Experiment gives CuAl (C2/m) a resistivity of 11.4 μΩ cm. Experiment gives CuAl (body-centered orthorhombic) a resistivity of 11.4 μΩ cm. PBEsol gives CuAl (I41/amd, No. 141) an e-ph resistivity at 300 K (I ∥ ab) of 6.239 μΩ cm, a ρ_ph(300 K) along c of 7.958 μΩ cm, an electron-phonon coupling strength λ of 0.354 and an average distance an electron travels between collisions at 300 K of 12.28 nm.

r2SCAN gives AgZr5 (P4/mmm, No. 123) an e-ph resistivity at 300 K (I ∥ ab) of 61.25 μΩ cm, a ρ_ph(300 K) along c of 116.9 μΩ cm, an electron-phonon coupling strength λ of 0.913 and an average distance an electron travels between collisions at 300 K of 2.171 nm.

PBEsol predicts that Y2Ru3Ni (R-3m) has an e-ph resistivity at 300 K (I ∥ ab) of 25.75 μΩ cm, a ρ_ph(300 K) along c of 116.1 μΩ cm, an electron-phonon coupling strength λ of 0.407 and an average distance an electron travels between collisions at 300 K of 6.420 nm.

r2SCAN gives Ca2AuAl7 (P4mm) an e-ph resistivity at 300 K (I ∥ ab) of 10.49 μΩ cm, a ρ_ph(300 K) along c of 109.7 μΩ cm, an electron-phonon coupling strength λ of 0.245 and an average distance an electron travels between collisions at 300 K of 16.28 nm.